First-principles data

Formula; Symmetry; System; Functional; Remark; γ_surf [J/m2]
ordered Sn0.5Ge1.5C; P3m1; (11-20) slab, 7.2 Å thick film; HSE06; doubtful: it includes the strain energy of another functional's geometry; 1.00
Ni2Au3CuSn6; P-31m; (11-20) slab, 3.6 Å thick film; PBEsol; -; 0.85